Computed values

Compound  Space group  Theory  Result
tetragonal ScTa2Pt9  P4/mmm  DFT (r2SCAN)  density of states at the Fermi level 0.59 per eV per atom
monoclinic Sr2Se3  C2/c  r2SCAN+rVV10  m_h* (19° from a*) 0.65 m₀; hole eff. mass (b direction) 1.5 m₀; effective mass of holes at 19° to the c-axis 3.4 m₀